compound; symmetry; case; functional; remark; result
the gas-phase dissociative electron attachment e⁻ + Rh(allyl)(CO)2 → Rh(CO)2 + allyl⁻; -; -; CCSD(T)//ωB97X-D3(BJ); not checked against measurements; thermochemical threshold at 0 K 3.01 eV
monoclinic HfO2; P21/c; Ca on Hf's site next to Zr on Hf's site, charge -2, atom: Ca with 7 O at 2.20 to 2.40 Å, part of the defect; r2SCAN; -; ground-state q_Bader(Ca) 1.56 e
β-Ga2O3; C2/m; Sn on Ga's site next to a vacancy of Ga, charge -1, spin 1/2, on the Ga site with 4 O at a mean 1.84 Å and the Ga site with 4 O at a mean 1.84 Å, about Cs symmetry, nucleus: O with 3 Ga at 1.86 to 2.04 Å, 2.73 Å from the atom with the most spin, mean of 2 alike; HSE06; this charge is never the stable one; PAW-sphere p spin population of the atom 0.024 electrons
Zr(NMe2)4 adsorbed on Si(111), with one Cl on each top Si atom; -; molecular adsorbate, areal density 0.87 nm⁻²; RPBE-D3//r²SCAN+rVV10; "not checked against measurements; the gap nearly closes, so it's sensitive to the cell and method"; energy of adsorption, negative when adsorption is favorable -0.62 eV
one additional Cl atom incorporated in an amorphous W36Si14N50 matrix; -; in one cell, at the highest saddle of the easiest endless path, with nearby atoms N 2.33, W 2.34, N 2.48, W 2.77, W 2.88 Å away, without zero-point energy; PBEsol on rescaled r²SCAN geometries; "not checked against measurements; a cell of the glass isn't fully settled; the settled glass's own saddles weren't calculated, which makes the barrier unsure; for H in metallic glasses such barriers are mostly above the measured ones; a learned potential made the glass"; "E_a for permeation from Cl2(g) per atom 3.03 eV; diffusion energy barrier 4.19 eV"
aluminum nitride (AlN); -; (Hf_Al + Be_Al) complex, most stable geometry for each charge state; HSE06; not checked against measurements; "ε(0/-1) − E_VBM at ΔV/V = -1.5% (hydrostatic) 5.391 eV; ε(0/-1) − E_VBM at ΔV/V = +1.5% (hydrostatic) 5.316 eV; (0/-1) charge transition level above the VBM at -2% biaxial strain in the (001) plane 5.547 eV; (0/-1) charge transition level above the VBM at +2% biaxial strain in the (001) plane 5.137 eV; defect level E(0/-1) − E_v in the most stable orientation, uniaxially stressed along [100] to -1% strain 5.388 eV; defect level E(0/-1) − E_v in the most stable orientation, uniaxially stressed along [100] to +1% strain 5.307 eV"
Ru(0001), with a quarter layer of O in hcp hollows (2×2); -; "C atom (bonded to 2 H, N and C; C-N 1.49 Å, C-C 1.52 Å; one of 2 alike) of intact adsorbed SiH2(NEt2)2, coverage 0.57 per nm²"; RPBE ΔSCF on r²SCAN+rVV10 geometries; "not checked against measurements; partly dissociated, with a bond stretched by over 18%; at best metastable, as a reacted form is lower; a bond of the surface opens"; core-level C 1s binding-energy shift (relative to C bonded to 2 H, N and C in gaseous SiH2(NEt2)2, after adding the adsorbate-free surface's work function) -0.25 eV
rutile germanium dioxide; -; W_Ge, q = +1, S = 1/2, n_def = 1 × 10²⁰ cm⁻³, no scattering by free electrons or holes; r²SCAN + T-matrix and Boltzmann transport; "this method missed its lab check on dopants that give free carriers; the defect's scattering is probably a little low; leaves out scattering by the defect's spin or reorientation"; "mean phonon-defect scattering rate τ⁻¹ at a frequency of 1.5 THz 0.63 ns⁻¹; mean phonon-defect scattering rate τ⁻¹ at a frequency of 2 THz 2.4 ns⁻¹; mean phonon-defect scattering rate τ⁻¹ at a frequency of 3 THz 35 ns⁻¹; mean phonon-defect scattering rate τ⁻¹ at a frequency of 4 THz 150 ns⁻¹; mean phonon-defect scattering rate τ⁻¹ at a frequency of 6 THz 56 ns⁻¹; mean phonon-defect scattering rate τ⁻¹ at a frequency of 8 THz 42 ns⁻¹"